Calculated properties

| formula | space group | functional | second-order elastic constant C33 [GPa] | second-order elastic constant C44 [GPa] | Poisson's ratio (Voigt–Reuss–Hill average) | vL (polycrystal) [km s⁻¹] | polycrystalline transverse sound velocity [km s⁻¹] | Debye temperature ΘD from the average sound velocity [K] |
|---|---|---|---|---|---|---|---|---|
| Ru2NiPtSi2 | P4/mmm | optB86b-vdW | 364.1 | 101.2 | 0.321 | 5.676 | 2.912 | 414.2 |